{"formula": "PtCd2Ag2", "sg": "#8", "xc": "SOGGA", "remark": "doubtful: it includes the strain energy of another functional's geometry", "formation enthalpy [eV per atom]": -0.12}
{"formula": "Hf2RuPdBi2", "sg": "Fdd2", "xc": "HSE06", "theoretical maximum bandgap in the neighbourhood of the Fermi energy [eV]": 0.631, "theoretical HOMO-LUMO gap [eV]": 0.631}
{"formula": "U3Si (triuranium silicide)", "sg": "#140", "case": "(101) slab, slab thickness = 9.7 Å", "xc": "r2SCAN+SOC", "remark": "doubtful: it includes the strain energy of another functional's geometry", "surface energy σ [J m⁻²]": 1.80}
{"formula": "Hf2TaS5Te", "sg": "#8", "case": "sheet, 1 ML", "xc": "r2SCAN+D3(BJ)+SOC", "near-Fermi-level density of states (DOS, window half-width ≈ 0.2 eV) [states/eV per atom]": 0.345}
{"formula": "La4PdNi(101) surface", "sg": "#124", "case": "slab thickness = 7.1 Å", "xc": "PBEsol", "surface energy σ [J m⁻²]": 0.89}
{"formula": "Mg2Fe3P", "sg": "R-3m", "case": "Zn substituting for Fe, 1 in 12", "xc": "AM05", "remark": "not the ground state", "near-Fermi-level density of states (DOS, window half-width ≈ 0.4 eV) [states/eV per atom]": 0.792, "spin polarization near E_F [%]": -38.56, "net μ_spin per cell [μB]": 18.49, "highest spin moment of any atom [μB]": 1.878}
{"formula": "InAl2P2Sb(100) surface", "sg": "#119", "case": "slab thickness = 4.1 Å", "xc": "HSE06", "theoretical bandgap energy [eV]": 2.14}
{"formula": "Y3NiIn2Ga3(10-10) surface", "sg": "#189", "case": "slab thickness = 18.4 Å", "xc": "HSE06", "remark": "doubtful: it includes the strain energy of another functional's geometry", "surface energy σ [J m⁻²]": 0.99}